crystal, symmetry, theory, remark, energy relative to the composition-weighted average of SrNbNO₂ and CaNbNO₂ in their P4mm forms [meV/atom]
SrCaNb₂N₂O₄, I4mm, MS1, doubtful: the cell and its end members may not have kept one structure, 1.864